DFT results

(0 1 0) ordered W$_{0.75}$Mo$_{0.25}$Si$_{2}$ surface (space group Cmmm, No. 65), 11.8 Å slab by r2SCAN (remark: doubtful: it includes the strain energy of another functional's geometry) → surface energy 2.6 J/m^2